First-principles data

* gas-phase reaction MoOCl4 + cyclo[OSiH2OSiH2OSiH2OSiH2] → MoO(OSiH2OSiH2OSiH2OSiH2Cl)Cl3, second reactant: a molecular model of a siloxane ring of four Si; surface modeled: silica: transition-state theory with Eckart tunneling on ωB97M-V//ωB97X-D3(BJ) (remark: not checked against measurements) log10 of the fraction of collisions leading to reaction at 100 °C (high-pressure limit) -14.9, log10 of the fraction of collisions leading to reaction at 200 °C (high-pressure limit) -13.2, log10 of the fraction of collisions leading to reaction at 300 °C (high-pressure limit) -12.0, log10 of the fraction of collisions leading to reaction at 400 °C (high-pressure limit) -11.1
* the gas-phase reaction HCl + Si(OH)3(Si(OH)3) → SiH(OH)3 + SiCl(OH)3, second reactant: a molecular model of an oxygen vacancy, which is an Si-Si bond; surface modeled: silica: transition-state theory with Eckart tunneling on ωB97M-V//ωB97X-D3(BJ) (remark: not checked against measurements) log10 of the fraction of collisions leading to reaction at 100 °C (high-pressure limit) -16.2, log10 of the fraction of collisions leading to reaction at 200 °C (high-pressure limit) -13.7, log10 of the fraction of collisions leading to reaction at 300 °C (high-pressure limit) -12.1, log10 of the fraction of collisions leading to reaction at 400 °C (high-pressure limit) -11.0
* formation of Mo(OH)Cl5 from MoOCl4 and HCl via gas-phase addition: transition-state theory with Eckart tunneling on ωB97M-V//ωB97X-D3(BJ) (remark: not checked against measurements; may be far slower at low pressure) log10 of the fraction of collisions leading to reaction at 100 °C (high-pressure limit) -20.8, log10 of the fraction of collisions leading to reaction at 200 °C (high-pressure limit) -17.3, log10 of the fraction of collisions leading to reaction at 300 °C (high-pressure limit) -15.0, log10 of the fraction of collisions leading to reaction at 400 °C (high-pressure limit) -13.3
* gas-phase reaction MoO2Br2 + cyclo[NHSiH2NHSiH2] → MoO2(cyclo[NSiH2NHSiH2])Br + HBr, second reactant: a molecular model of a silazane ring of two Si; surface modeled: silicon nitride: transition-state theory with Eckart tunneling on ωB97M-V//ωB97X-D3(BJ) (remark: not checked against measurements; a structure keeps a stray imaginary mode) log10 of the fraction of collisions leading to reaction at 100 °C (high-pressure limit) -12.6, log10 of the fraction of collisions leading to reaction at 200 °C (high-pressure limit) -11.2, log10 of the fraction of collisions leading to reaction at 300 °C (high-pressure limit) -10.2, log10 of the fraction of collisions leading to reaction at 400 °C (high-pressure limit) -9.5
* gas-phase silyl group transfer between BCl3 and Si2H6 producing BCl2SiH3 and SiH3Cl: transition-state theory with Eckart tunneling on ωB97M-V//ωB97X-D3(BJ) (remark: not checked against measurements) log10 of the fraction of collisions leading to reaction at 100 °C (high-pressure limit) -26.6, log10 of the fraction of collisions leading to reaction at 200 °C (high-pressure limit) -22.1, log10 of the fraction of collisions leading to reaction at 300 °C (high-pressure limit) -19.1, log10 of the fraction of collisions leading to reaction at 400 °C (high-pressure limit) -17.0
* OH-covered Cu2O(100) (5.6 bridging OH per nm²), a model for native Cu oxide, reaction O-H* + MoCl5 → O-MoCl4* + HCl at a full inhibitor layer of aniline (bound by aniline + OH* → C6H6N* + H2O; 4.2 per nm²), less one molecule per cell,, 1.43 nm² cell, gas at 10 Pa: transition-state theory on rev-vdW-DF2//r2SCAN+rVV10 (remark: not checked against measurements; an unconfirmed saddle; with estimated vibrations) log10 of the reaction probability at 400 °C -3.2
* clean (100)-oriented TiN surface, reaction MoCl5 → MoCl4* + Cl* at a full inhibitor layer of 1-hexyne (bound by BuCCH → C6H9* + ½ H2; 5.6 per nm²), less one molecule per cell,, 1.78 nm² cell, gas at 10 Pa: transition-state theory on rev-vdW-DF2//r2SCAN+rVV10 (remark: not checked against measurements; from a constrained structure, not a true saddle; the inhibitors move aside, over an unknown barrier; the top may be a constrained point on the way into the layer; with estimated vibrations) log10 of the reaction probability at 400 °C -0.9
* the gas-phase protolysis Si(CH3)3(N(CH3)2) + N2H4 → Si(CH3)2(N(CH3)2)(NHNH2) + CH4: transition-state theory with Eckart tunneling on ωB97M-V//ωB97X-D3(BJ) (remark: this method missed its lab check on rates) log10 of the fraction of collisions leading to reaction at 100 °C (high-pressure limit) -32.7, log10 of the fraction of collisions leading to reaction at 200 °C (high-pressure limit) -27.1, log10 of the fraction of collisions leading to reaction at 300 °C (high-pressure limit) -23.4, log10 of the fraction of collisions leading to reaction at 400 °C (high-pressure limit) -20.8
* gas-phase reaction HfI4 + SiH3OH → Hf(OSiH3)I3 + HI, second reactant: a molecular model of a lone silanol, in its smallest model; surface modeled: silica: transition-state theory with Eckart tunneling on ωB97M-V//ωB97X-D3(BJ) (remark: not checked against measurements) log10 of the fraction of collisions leading to reaction at 100 °C (high-pressure limit) -4.8, log10 of the fraction of collisions leading to reaction at 200 °C (high-pressure limit) -4.8, log10 of the fraction of collisions leading to reaction at 300 °C (high-pressure limit) -4.8, log10 of the fraction of collisions leading to reaction at 400 °C (high-pressure limit) -4.8
* gas-phase ligand exchange Ta((CH3)3CN)(N(CH3)2)3 + AlH3 → TaH((CH3)3CN)(N(CH3)2)2 + AlH2(N(CH3)2): transition-state theory with Eckart tunneling on ωB97M-V//ωB97X-D3(BJ) (remark: not checked against measurements; in ωB97M-V at 300 °C it's limited by collisions, so only an upper bound; overstated, as the saddle lies below the reactants; the pair may be trapped as a complex) log10 of the fraction of collisions leading to reaction at 100 °C (high-pressure limit) 0.0, log10 of the fraction of collisions leading to reaction at 200 °C (high-pressure limit) 0.0, log10 of the fraction of collisions leading to reaction at 300 °C (high-pressure limit) 0.0, log10 of the fraction of collisions leading to reaction at 400 °C (high-pressure limit) 0.0
* the gas-phase reaction Al(CH3CH(CH3)O)(CH3)2 + Si(OH)(CH3)(OSiH3)2 → Al(OSi(CH3)(OSiH3)2)(CH3CH(CH3)O)(CH3) + CH4, second reactant: a molecular model of a silanol beside a methyl; surface modeled: a low-k organosilicate: transition-state theory with Eckart tunneling on ωB97M-V//ωB97X-D3(BJ) (remark: not checked against measurements; overstated, as the saddle lies below the reactants) log10 of the fraction of collisions leading to reaction at 100 °C (high-pressure limit) -4.0, log10 of the fraction of collisions leading to reaction at 200 °C (high-pressure limit) -5.1, log10 of the fraction of collisions leading to reaction at 300 °C (high-pressure limit) -5.8, log10 of the fraction of collisions leading to reaction at 400 °C (high-pressure limit) -6.2
* amorphous HfO2 with 6.7 OH per nm², reaction C5H7O2* + H2 → Hacac + H* at a full inhibitor layer of acetylacetone (enol) (bound by Hacac + OH* → C5H7O2* + H2O; 3.3 per nm²), 1.19 nm² cell, gas at 10 Pa: transition-state theory on r2SCAN+rVV10 (remark: this method missed its lab check on layers' densities and losses; a lower path may exist; no saddle was found; one patch of a glass that a learned potential made) log10 of the reaction probability at 250 °C -20.9